DFT results

crystal, symmetry, case, method, remark, result, measured
ScAuSnS2Se, Cmcm, "Pb substituting for Au, 1 in 6", HSE06, doubtful: it includes the strain energy of another functional's geometry, substitutional energy 0.89 eV, -
Zr₂GaN, "R3m, rhombohedral", "(11-20) facet, 6.4 Å thick film", LDA, -, electronic density of states near the Fermi level (within about 0.2 eV) 0.722 states/eV per atom, -
Ti₃SiGe₂, "P6₃/mmc, hexagonal", "neutral silicon-site vacancy (VSi), 36-site supercell, all Δμ = 0 relative to the elemental phases", HSE06, doubtful: it includes the strain energy of another functional's geometry, E_form 2.94 eV, -
HfPdGa2, Pnma, "(100) surface, 16.3 Å film", HSE06, doubtful: it includes the strain energy of another functional's geometry, surface energy per unit area 1.86 J/m^2, -
Cu3Au-type MnNi₃, -, "substitutional vanadium impurity at the manganese site, sublattice concentration 1/8", PBEsol+DMFT, -, largest long-lived d-shell local moment in the paramagnetic state 3.510 μ_B; largest instantaneous d-shell moment m_inst 3.676 μ_B, -
Y₃Sc₅N₈, "P2/m, monoclinic", "neutral scandium-on-yttrium antisite (ScY) (site 3 of 3), 32-site supercell", r²SCAN, -, average outward movement of the atoms coordinating the defect site -0.062 Å; maximum atomic displacement in the host lattice 0.065 Å, -
AsNbO₄, "P-1, triclinic", "nanosheet, layer number N = 1", SevenNet-0+D3(BJ) (machine-learned potential), -, cleavage energy E_cl 0.40 J/m^2, -
α-FeSi₂, -, "substitutional cadmium impurity at the iron site (CdFe), sublattice concentration 1/8", PBEsol, -, electronic density of states near the Fermi level (within about 0.4 eV) 0.448 states/eV per atom; spin polarization around the Fermi energy 18.64 %; cell spin magnetic moment 2.327 μ_B; largest local magnetic moment (spin contribution) 0.451 μ_B, -
ScIn3S6, P21/m, -, HSE06, -, theoretical largest eigenvalue gap in the neighborhood of the Fermi level 2.161 eV; theoretical highest occupied to lowest unoccupied eigenvalue gap 2.161 eV, -
MgZn3SeTe3, Cm, "(010) surface, 6.4 Å film", LDA, -, conduction band minimum below the vacuum level 3.73 eV, -
Hf2TiV2Se10, P-3m1, "neutral V-on-Hf antisite, 45-atom cell, from the pure elements", rVV10, -, E_form 1.95 eV, -
BaPtCu, "P-6m2, hexagonal", "substitutional strontium impurity at the barium site (SrBa), sublattice concentration 1/8", PET-OMat-S (machine-learned potential), -, substitutional energy -0.16 eV, -
TiVMo₆, "P4/mmm, tetragonal", "substitutional zirconium impurity at the vanadium site (Zr(V)), sublattice concentration 1/4", HSE06, -, substitutional energy 1.00 eV, -
LaTa₂Ru₃, "P4/mmm, tetragonal", "neutral ruthenium self-interstitial (Ruᵢ), 24-site supercell, all Δμ = 0 relative to the elemental phases", r²SCAN, -, E_form 3.77 eV, -
FrRb₄H₅, "Immm, orthorhombic", -, PBEsol, -, Debye temperature Θ_D from the average sound velocity 172.1 K, -
BaSi₇P₁₀, "P1, triclinic", "substitutional tellurium impurity at the phosphorus site (TeP) (site 3 of 10), sublattice concentration 1/20", PBEsol, doubtful, substitutional energy 1.12 eV, -
Cs2RuCl6, Fm-3m, "Sr substituting for Cs, 1 in 8", r²SCAN, "doubtful: the cells may be in different spin or electronic states, so their differences needn't come from the stated change", largest local magnetic moment (spin contribution) 1.398 μ_B, -
TiSn₃S₇Se, "Pm, monoclinic", "nanosheet, layer number N = 1", r2SCAN+D3(BJ), -, conduction band minimum below the vacuum level 5.90 eV, -
ThNI, "P4/nmm, tetragonal", "nanosheet, layer number N = 1", rVV10, -, cleavage energy E_cl 0.36 J/m^2, -
ScHfAu₄, -, "(010)-oriented film, thickness ≈ 9 Å, indexed as {100} in the underlying tetragonal cell, Ag substituted for the outermost Au", GAM, -, theoretical band gap 0.00 eV, -
Sr₂AlInBi₄, "Pmma, orthorhombic", -, r²SCAN, -, unit-cell parameter a 7.060 Å; unit-cell edge length b 4.819 Å; c 14.38 Å; ρ 7.829 g/cm³; average nearest-neighbor distance ⟨d_NN⟩ 3.432 Å; average nearest-neighbor distance around In (CN = 12) 3.567 Å, -
Hg₂Mo₂O₇, "P2/c, monoclinic", "substitutional zinc impurity at the mercury site (ZnHg), sublattice concentration 1/8", HSE06, -, theoretical largest eigenvalue gap in the neighborhood of the Fermi level 3.099 eV; theoretical highest occupied to lowest unoccupied eigenvalue gap 3.099 eV, -
HgGaAlTe₄, "I-4, tetragonal", "substitutional germanium impurity at the aluminum site (GeAl), sublattice concentration 1/5", PBEsol, doubtful, cell spin magnetic moment 0.305 μ_B; largest local magnetic moment (spin contribution) 0.037 μ_B, -
HfAuN, "R-3m, rhombohedral", "(10-11) facet, 12.1 Å thick film", HISS, "doubtful: the cells may differ in a second way, such as a distortion that only some of them made, so their differences needn't come from the stated change", theoretical band gap 0.61 eV, -
Ba₄Nb₂O₉, "P6₃/m, hexagonal", "substitutional tin impurity at the niobium site (SnNb), sublattice concentration 1/4", N12, -, cell spin magnetic moment 1.001 μ_B; largest local magnetic moment (spin contribution) 0.171 μ_B, -
HfMo2Ga2, P4/mbm, "(100) surface, 10.3 Å film", vdW-DF3-opt1, -, E_vac − E_F 4.53 eV, -
Si₂N₂O, "Cmc2₁, orthorhombic", "substitutional rhodium impurity at the silicon site (RhSi), sublattice concentration 1/12", r²SCAN, -, substitutional energy 7.91 eV, -
spinel Mg₂SiO₄, -, "substitutional platinum impurity at the magnesium site (PtMg), sublattice concentration 1/16", PBEsol+SOC, doubtful, theoretical largest eigenvalue gap in the neighborhood of the Fermi level 1.375 eV, "undoped Mg2SiO4 (forsterite, Pnma): band gap = 8.4 eV (single crystal)"
PtPd₃Ga₄, "R3, rhombohedral", "substitutional indium impurity at the gallium site (InGa) (next to 6 Ga, 6 Pd and 1 Pt), sublattice concentration 1/16", HSE12s, -, electronic density of states near the Fermi level (within about 0.4 eV) 0.222 states/eV per atom, -
SrSi₇P₁₀, "P1, triclinic", -, HSE06, -, theoretical largest eigenvalue gap in the neighborhood of the Fermi level 1.329 eV; theoretical highest occupied to lowest unoccupied eigenvalue gap 1.329 eV, -
Pb₃CdSn₃Te₇, "P1, triclinic", "neutral lead-site vacancy (VPb) (site 2 of 3), 28-site supercell", r²SCAN, -, theoretical largest eigenvalue gap in the neighborhood of the Fermi level 0.434 eV; theoretical highest occupied to lowest unoccupied eigenvalue gap 0.000 eV, -
NiCu₁₁Sn₄, "Pmm2, orthorhombic", "neutral carbon interstitial defect (Cᵢ), 32-site supercell", rMS-RPBEl, -, electronic density of states near the Fermi level (within about 0.4 eV) 0.270 states/eV per atom, -